Computed values

With DD-PBE0 on HSE06 geometries, we obtain for Sc replacing Si complexed with a Si-on-C antisite defect in 4H-carborundum (P63mc, no. 186) (4H polytype, charge 0, spin 1/2, on the quasi-cubic site of C and the quasi-cubic site of Si, about C3v symmetry, nucleus: Sc with 4 C at 2.07 to 2.28 Å and 4 Si at 2.53 to 2.63 Å, part of the defect, 2.53 Å from the atom with the most spin) (remark: transition-metal guests' couplings missed their lab check) a scandium-45 isotropic hyperfine constant of 30.7 MHz and a b(⁴⁵Sc) (where A_∥ = a + 2b) of 26.8 MHz.